Computed values

Task: estimate the PBE0-D3(BJ)/SMD//B3LYP-D4 result for the oxidative attack of CH3C(O)OOH on the Si–H bond of the SiGe model cluster Si(GeH3)3-H in aqueous solution (3 further explicit waters, etchant at 1 mol/L, an alternative to the lowest path found, multistep oxidation) (remark: this method missed its lab check).
Answer: largest free energy barrier at 25 °C measured from the reactants or any preceding minimum 125.5 kJ mol⁻¹

Q: What does ωB97M-V/C-PCM//B3LYP-D4 give for the reaction in which HCl cleaves the Sn–N bond of SnF3-NHSn(OH)3, a model fragment of an oxidised tin nitride surface, in an aqueous medium (3 further explicit waters, etchant at 1 mol/L, its parts already together, a path on which the metal first binds the new group) (remark: this method missed its lab check; rough, as its top isn't a saddle; the metal has fewer neighbors than in many solids, so may react far more easily than its film; the metal may hold too few waters; ωB97M-V's barriers on metals are below measured ones; forms with a further bridge, which can be much lower, were left out)?
A: The largest free energy barrier at 25 °C measured from the reactants or any preceding minimum is 102.7 kJ mol⁻¹ and the per-bond log10 TST rate (rate in s⁻¹) for 1 M preassociated etchant at T = 25 °C is -5.2.

Q: What does LC-ωPBE-D3(BJ)/SMD//B3LYP-D4 give for HF cleavage of the Si-O bond in Si(CH2CH2CF3)(OH)2-OSiH3, a cluster model of a low-k film or silane monolayer, in aqueous solution (3 further explicit waters, etchant at 1 mol/L, an alternative to the lowest path found, associative path) (remark: this method missed its lab check)?
A: The largest free energy barrier at 25 °C measured from the reactants or any preceding minimum is 70.9 kJ mol⁻¹.

Q: What does PBE0-D3(BJ)/SMD//B3LYP-D4 give for the H2O2-induced oxidation in water of the Ge–Si linkage in a GeH2(SiH3)–SiH3 cluster representing SiGe (no further explicit waters, etchant at 1 mol/L, one-step oxidation) (remark: this method missed its lab check; another saddle is lower in this method; ωB97M-V's barriers for Ge and SiGe are far above those from measured etch rates)?
A: The largest free energy barrier at 25 °C measured from the reactants or any preceding minimum is 164.3 kJ mol⁻¹ and the log10 of the Eyring rate constant per bond (s⁻¹) at 25 °C and 1 M etchant is -16.0.